Simulation summary

Q: What does r²SCAN give for an O atom (bonded to 2 Ga and 1 Zn; 2.63 Å from the defect) at an O vacancy holding two H (charge 0; as two H on metals; the missing O was bonded to 3 Ga; nearest metals Ga at 1.7 Å, Ga at 1.9 Å, Ga at 2.1 Å, Zn at 2.9 Å and Ga at 3.0 Å) in amorphous GaZnO_x (Ga/Zn = 5/1) (remark: such values missed their lab check; a learned potential made the glass)?
A: The ¹⁷O quadrupole coupling constant (C_Q) is 5.61 MHz and the asymmetry parameter of the nuclear quadrupole interaction is 0.39.

Task: estimate the HSE result for a defect pair of niobium incorporated on the zirconium sublattice and an oxygen vacancy defect in baddeleyite (O2Zr) (charge -2, spin 1/2, on the O site with 4 Zr at a mean 2.21 Å, about C1 symmetry, nucleus: Nb with 6 O at 2.07 to 2.36 Å, part of the defect and with the most spin) (remark: transition-metal guests' couplings missed their lab check; much of the isotropic part may be the PAW potential's error; the PAW potential put a test molecule's isotropic part far off; the orbital term is left out, and may be large).
Answer: ⁹³Nb principal hyperfine coupling constant of smallest magnitude -106 MHz, ⁹³Nb principal hyperfine coupling constant of intermediate magnitude -170 MHz, ⁹³Nb principal hyperfine coupling constant of largest magnitude -332 MHz and core-polarization contribution to the ⁹³Nb isotropic hyperfine coupling constant -47.3 MHz

Task: estimate the rev-vdW-DF2 result for the band of the Si-O stretch of O bonded to Hf and Si (mixed with the Hf-O stretch of O bonded to Hf and Si; one mode per cell) at the reacting site before the step O-Hf(C5H5)2Cl* + H2O → O-Hf(C5H5)2(OH)* + HCl (earlier: HfCp2Cl2 binds at O-H and loses Cl as HCl) on α-cristobalite SiO2(101) with 4.9 single silanols per nm² (1.6 nm² cell) (remark: not checked against measurements).
Answer: out-of-plane IR intensity per cell 420 km/mol

Q: What does transition-state theory on RPBE//r2SCAN+rVV10 give for the reaction GeH3SiH3(g) + H* → GeH3* + SiH4(g) (exchange with a surface group; the molecule's Ge atom gives one of its own H atoms to the leaving group, and takes the surface's) at a surface Ge atom on H-covered Ge(110) (1.36 nm² cell) (remark: not checked against measurements)?
A: The log₁₀ of the rate of crossing the barrier from the gas, per free site, in s⁻¹, at p = 1 Torr and T = 300 °C is -11.6, the log₁₀ of the rate of crossing the barrier from the gas, per free site, in s⁻¹, at p = 1 Torr and T = 400 °C is -9.4 and the log₁₀ of the rate of crossing the barrier from the gas, per free site, in s⁻¹, at p = 1 Torr and T = 500 °C is -7.8.

Task: estimate the HSE result for C on Si's site with added F near the interface of nitrided SiO2 on the polar faces of 4H-SiC (0.7 Å into the 4H-SiC from interface 1, the Si face, (0001), of 4H-SiC against nitrided SiO2) (remark: one site in one model; not checked against measurements).
Answer: ΔEr for passivation at EF = (Ec + Ev)/2 of 4H-SiC (atoms exchanged with F2 molecules, negative = exothermic) -4.04 eV and ΔEr of passivation by HF releasing 1/2 H2 (ΔEr < 0 exothermic), EF = midgap of 4H-SiC -1.13 eV

Q: What does DD-PBE0 on HSE06 geometries give for a defect pair of aluminum incorporated on the titanium sublattice and fluorine incorporated on the oxygen sublattice in rutile O2Ti in P42/mnm, tetragonal (charge -1, spin 1/2, about C1 symmetry, nucleus: Ti with 6 O at 1.88 to 2.06 Å, 2.89 Å from the atom with the most spin) (remark: not checked against measurements)?
A: The ⁴⁷Ti QCC is 17.3 MHz.

Q: What does r2SCAN+rVV10 give for the reaction Sb2(g) → Sb2* (adsorption of a growth species) on clean GaAs(001)-c(4×4)β (1.28 nm² cell) (remark: not checked against measurements; a bond of the slab itself opens; includes a rearrangement of the surface)?
A: The E_ads (negative for exothermic adsorption) is -1.98 eV.

Q: What does GGA-PBEsol give for lithium incorporated on the carbon sublattice in 4H-CSi (4H, C k site, +1 charge state, off-center Li, resembling a vacancy–interstitial pair) (remark: from a small supercell, whose images affect the defect strongly)?
A: The interatomic distance between Li and the 7th nearest of the silicon atoms neighboring it or its starting position is 3.49 Å.

Q: What does LDA on r2SCAN+rVV10 geometries give for a free-standing (001) film of 6 cation layers cut from polar orthorhombic (Pca21) Hf0.5Zr0.5O2 (polar axis c, Hf and Zr in alternate planes, 1×2 cell, with 2 × (OH⁻ added on the positive face and H⁺ added on the negative face), doped with 1 La for Hf and 1 F for O per 53 Å² cell, dopants in the outermost cation layer at the polarization's negative face) (remark: not checked against measurements)?
A: The La substitution energy, hexagonal La2O3 and HF consumed and monoclinic HfO2 and H2O produced is -2.903 eV per La.

Q: What does HSE06-D3(BJ)//r2SCAN+rVV10 give for the reaction HfCl4* → Hf vacancy + HfCl4(g) at a top Hf atom (originally bonded to 6 F; already out on the surface, 6.3 Å from its lattice site) on fluorinated m-HfO2(-111) with 18.3 F/nm² (rebuilt surface geometry, in-plane cell area 1.31 nm²) (remark: not checked against measurements; a state may be metastable; includes a rearrangement of the surface; the surface has many rebuilt forms, and lower ones may exist; the surface is metastable, as it has a lower form)?
A: The etch product desorption energy is 2.17 eV.

Q: What does transition-state theory with Eckart tunneling on ωB97M-V//ωB97X-D3(BJ) give for the gas-phase protolysis InCp + CH3C(O)OH → In(CH3C(O)O) + CpH (remark: this method missed its lab check on rates)?
A: The log10 of the fraction of collisions leading to reaction at 100 °C (high-pressure limit) is -11.7, the log10 of the fraction of collisions leading to reaction at 200 °C (high-pressure limit) is -10.3, the log10 of the fraction of collisions leading to reaction at 300 °C (high-pressure limit) is -9.4 and the log10 of the fraction of collisions leading to reaction at 400 °C (high-pressure limit) is -8.8.

Q: What does rev-vdW-DF2 give for the band of the O-H stretch of hydrogen-bonded OH bonded to two Al (one mode per cell) at the reacting site before the step Ru(dmbd)(CO)3 → Ru(dmbd)(CO)2* + CO (dmbd = 2,3-dimethylbutadiene) on hydroxyl-terminated α-Al2O3(0001) (15.3 μ-OH/nm²) (1.4 nm² surface cell) (remark: such values missed their lab check in r2SCAN+rVV10)?
A: The wave number (harmonic) is 3429 1/cm.

Q: What does LAK on r2SCAN geometries give for a Ga atom (bonded to 4 O; 3.80 Å from the defect) at interstitial H (charge +1; as a hydroxyl; nearest metals Zn at 2.4 Å, Zn at 2.4 Å, In at 2.5 Å, In at 2.6 Å and Ga at 2.7 Å) in a-InGaZnO (In:Ga:Zn = 2:1:2) (remark: such values missed their lab check; a learned potential made the glass)?
A: The ⁷¹Ga NMR quadrupolar coupling parameter C_Q is -16.6 MHz.

Task: estimate the RPBE on r2SCAN+rVV10 geometries result for one Cd atom on free-standing monolayer GaS with one S vacancy in the upper face (remark: not checked against measurements).
Answer: through-sheet diffusion barrier from above, starting at the landing site 2.27 eV and crossing barrier from the lower face to the upper face, with the landed adatom as initial state 2.24 eV

Task: estimate the r2SCAN+rVV10 result for NH2 adsorbed on GaN(0001) with 3/4 of the surface Ga atoms capped by H (coverage 0.95 per nm², reacted: NH3 (with H from the surface, on Ga)) (remark: not checked against measurements; the slab has an unscreened polarization field; other products may be lower).
Answer: reactive adsorption energy from the gas (negative if exothermic) -3.22 eV

Task: estimate the r²SCAN result for an In atom (neighbours O at 2.08, 2.18, 2.19, 2.21 and 2.27 Å; H at 1.91 Å; nearest metal Ga at 3.11 Å; 1.91 Å from the defect) at an O vacancy holding two H (charge 0; as two H on metals; the missing O was bonded to 4 In; nearest metals In at 2.2 Å, In at 2.2 Å, In at 2.3 Å, In at 2.4 Å and Ga at 3.7 Å) in amorphous InGaO_x (In/Ga = 2/1) (remark: such values missed their lab check, which had only other elements; a learned potential made the glass).
Answer: QCC C_Q for In-115 141 MHz and asymmetry parameter of the nuclear quadrupole interaction 0.16

Task: estimate the r2SCAN+rVV10 result for the reaction F* + SiF3* → SiF4 (ligand's removal by a reducing agent's fragment; following SiF4 → SiF3* + F*; the grafted Si is bonded to one Pt of the surface) on bare Pt(111) (1.07 nm² cell) (remark: its electronic state is in doubt).
Answer: ZPVE correction to the activation barrier -0.01 eV and ZPE correction to the reaction energy, with separated products as the final state 0.02 eV

Q: What does r2SCAN + Landauer transport give for Ag at the Σ3 CSL twist boundary on the (110) plane of bcc Mo (Mo-site substitution, solute areal density 4.75 nm⁻²) (remark: this method missed its lab check on pure metals' clean boundaries; may not be converged)?
A: The increase in resistance-area product over the clean boundary is 0.285 fΩ m², the resistance–area product (RA) is 1.04 fΩ m², the average electron reflection coefficient is 54.7 % and the conductance per area from the Landauer formula is 0.5239 ×10¹⁵ S/m².

Task: estimate the r2SCAN+rVV10 result for a surface Si atom (bonded to 3 Co and 3 Si, and to Cl of the adsorbate; level with the adsorbate-free surface's top heavy atom) beside intact adsorbed WCl5 on pristine CoSi2(111) terminated by a complete Si–Co–Si triple layer (adsorbed at an areal density of 0.91/nm²) (remark: may be in another magnetic state; at best metastable, as a reacted form is lower).
Answer: smallest bond length d(Si–Co) 2.27 Å, longest Si–Co bond length 2.29 Å, min. Si-Si bond distance 2.56 Å, maximum bond distance r_max(Si–Si) 2.60 Å and silicon–chlorine bond distance to the adsorbate 2.16 Å

Q: What does rev-vdW-DF2 give for cyclo-CCCH2CH2CCHCH2CH2_ads at the Ir(100) surface?
A: The smallest bond length between C of the adsorbate and Ir of the surface is 2.04 Å and the longest C-C bond length in the adsorbate is 1.56 Å.

Task: estimate the GGA-PBEsol result for diffusion of Cu along the (20-21)[1-210] symmetric tilt GB in hcp Ru (remark: the same calculation in r2SCAN missed its lab check).
Answer: migration energy of the Cu–vacancy pair on Ru sites along [1-210] 1.34 eV and migration energy of the Cu–vacancy pair on Ru sites along [10-1-4] 2.73 eV

Task: estimate the r2SCAN on PBEsol geometries result for randomly placed Si atoms on Al sites in NiAl in Pm-3m (6.1 per 100 lattice sites, or 12% of the Al sites).
Answer: approximate relative contribution of nickel to the PDOS at EF 90 %, approximate relative contribution of aluminum to the PDOS at EF 8 % and approximate relative contribution of silicon to the PDOS at EF 2 %

Q: What does PBEsol on r2SCAN geometries give for magnesium diffusion via vacancies in IrO2 in P42/mnm, tetragonal (substitutional on the Ir site, paired with V_Ir) (remark: not checked against measurements; a structure wasn't relaxed in its final electronic state)?
A: The vacancy–solute binding energy, positive for attraction is 0.01 eV.

Task: estimate the rev-vdW-DF2 result for CoCl2 adsorbed on (100)-oriented, Co/Si-terminated CoSi after prior adsorption of 15.4 H atoms per nm² (supercell area of 1.17 nm²).
Answer: smallest bond length between Co of the adsorbate and Si of the surface 2.19 Å, shortest bond between an Co atom of the adsorbate and an Co atom of the surface 2.51 Å, smallest bond length between Cl of the adsorbate and Co of the surface 2.26 Å and largest Co-Cl bond length inside the adsorbate 2.22 Å